Computed values

At the r²SCAN+rVV10 with HSE06 band edges level, Mg substituting for Pb in B1 PbS (remark: this method missed its lab check) shows an only stable charge of 0.00 e.
At the hybrid DFT (HSE06) level, Te on Se's site in rock-salt PbSe (Fm-3m) (remark: this method missed its lab check) shows an only stable charge of 0.00 e.
According to r²SCAN with HSE06 band edges, Ta on Nb's site in ferroelectric LiNbO3 (R3c) (remark: a further charge may be stable) has an only stable charge of 0.00 e.
At the DD-RSH-CAM level, Er substituting for Al in ordered In0.25Al0.75As (P-43m, cubic) (chemically ordered alloy) shows an only stable charge of 0.00 e.
According to hybrid DFT (HSE06), P substituting for As in ordered AlSb0.5As0.5 (P-4m2, tetragonal) (chemically ordered alloy) has an only stable charge of 0.00 e.